[PET-OMat-S (machine-learned potential)] Pt₄Ni₂Ge₃ (space group Amm2, No. 38): bulk modulus B_0 = 172 GPa
[vdW-DF-C09] Pb₂TiSiO₆ (space group P4/mmm, No. 123): volume per atom = 11.3 A^3/atom
[DFT-LDA] TiSi (space group Cmmm, No. 65), (001)-plane biaxial strain: +2%, cell clamped out of plane: computed energy gap = 0.00 eV; vs measured: unstrained TiSi (Pnma): band gap = 0 eV (metallic, no gap)
[HSE06 hybrid DFT] CrOBr, atomically thin sheet, at the lattice parameters of CrOCl: computed energy gap = 3.07 eV